{"formula": "Ga5NPAs3", "sg": "Cm", "case": "(010) surface, 3.8 Å film", "xc": "HSE06 hybrid DFT", "ionization potential (IP) [eV]": 6.0}
{"formula": "rhombohedral BaPd2Ge (barium palladium germanide)", "sg": "R-3m, #166", "case": "(11-20) facet, film thickness 8.7 Å", "xc": "rMS-RPBEl", "calculated energy gap [eV]": 0.0}